{"formula": "TiH4As2O9", "sg": "I4, tetragonal", "case": "start: HSE06", "xc": "G0W0 from HSE06", "minimum direct G0W0 band gap (HSE06 starting point) [eV]": 7.02, "difference between the lowest direct and fundamental band gaps (E_dir − Eg) from G₀W₀ on top of HSE06 [eV]": 0.05}
{"formula": "CuSb5S8", "sg": "P-1, triclinic", "xc": "r2SCAN+rVV10", "wavenumber of the softest optical phonon [cm-1]": 26, "highest Γ-point phonon frequency including LO–TO splitting [cm-1]": 343}
{"formula": "AlWO4", "sg": "C2/m, monoclinic", "case": "gap: HSE06, wavelength: 589, thickness: 500", "xc": "DFT (r2SCAN)", "computed Kane energy at the minimum direct band gap [eV]": 0.00}
{"formula": "Rb4K6Tl5Cl15", "sg": "Immm, orthorhombic", "xc": "DFT (r2SCAN)", "ε_inf": 2.84}